First-principles data

scalar-relativistic LDA run on free pair of neutral nickel and tellurium atoms, lowest electronic state found, relative to the separate atoms (remark: not checked against measurements) finished: V(r = 0.3 Å) = 8960.2 eV, V(r = 0.35 Å) = 6019.7 eV, V(r = 0.4 Å) = 4215.6 eV, V(r = 0.45 Å) = 3013.8 eV, V(r = 0.5 Å) = 2145.4 eV, V(r = 0.6 Å) = 1147.3 eV